DFT results

[PBE+D3(BJ)] HfTe2, 2D sheet, bilayer, 0° twist, Te over deeper-lying Te: work function Φ = 4.75 eV
[rVV10] GeGaSbTe4, sheet, two layers, parallel, Te over Te: a-axis length = 4.147 Å, mean NN distance = 2.908 Å, thickness between the outermost atoms = 25.94 Å, centre-to-centre interlayer spacing = 14.76 Å
[SevenNet-0 (machine-learned potential)] monoclinic LaLuTa2O8 (space group No. 5), (1,1) superlattice: Debye temperature (elastic) = 364.9 K
[PBE+D3(BJ)] WMoSe2S2 (space group P-6m2), 2 + 2 superlattice: electron band mass = 0.64 m0
[MACE-MPA-0+D3(BJ) (machine-learned potential)] trigonal In3GaTe2SeS (space group No. 156), (1,1) superlattice: heat of formation = -0.39 eV/atom
[r2SCAN meta-GGA] trigonal In2Al4As4BiP (space group No. 156), (2,2) superlattice: volume per atom = 25.5 A^3/atom
[GGA-PBE] orthorhombic Ga3AlSb2As2 (space group No. 25), (2,2) superlattice (remark: doubtful: it includes the strain energy of another functional's geometry): heat of formation = -0.25 eV/atom
[GGA-PBEsol] trigonal MgCdZn2Te4 (space group No. 156), (1,1) superlattice: volume per atom = 30.6 A^3/atom
[WC] TiSe2, 2D sheet, 2L, parallel, top-layer Se over bottom-layer Ti: computed band gap = 0.15 eV
[MACE-MPA-0 (machine-learned potential)] orthorhombic Ti2Cr2CN3 (space group No. 35), (2,2) superlattice: bulk modulus = 225 GPa
[DFT-LDA] rhombohedral Al2AsSb (space group No. 160): electron band mass = 0.10 m0
[GGA-PBE] cubic AgTaO3 (space group No. 221): D_calc = 8.785 g/cm^3, mean NN distance = 2.162 Å, a-axis length = 3.993 Å, average bond length from Ag to its 12 closest atoms = 2.824 Å; vs experimental value: AgTaO3 (perovskite type): density 9.244 g/cm³ (X-ray cell volume)